r2SCAN+rVV10 predicts that a parallel bilayer of WGe2N4 sliding from AbBcBbA BcCaCcB to AbBcBbA CaAbAaC stacking (sites lettered from the bottom, anions in capitals) (remark: this method missed its lab check) has a width of a shear domain wall (Frenkel-Kontorova model) of 5.89 nm.
harmonic transition-state theory on rev-vdW-DF2 predicts that the reaction MoO2Cl2* → MoOCl2* + O* on Si-terminated tetragonal MoSi2(112) precovered with 5.6 I per nm² (1.24 nm² cell) (remark: this method missed its lab check on clean surfaces' barriers; the surface itself rearranges; the layer rearranges into a higher form than its reference, and a lower one may exist; the search may have missed a lower arrangement of the layer; may be too fast, as any rise to the separated fragments isn't counted) has a log10 of the forward rate constant in s⁻¹ (200 °C) of 7.0, a log10 of the forward rate constant in s⁻¹ (300 °C) of 8.1, a log10 of the forward rate constant in s⁻¹ (400 °C) of 8.8 and a log10 of the reaction probability per collision from the gas (300 °C, if the layer doesn't block it) of 0.0.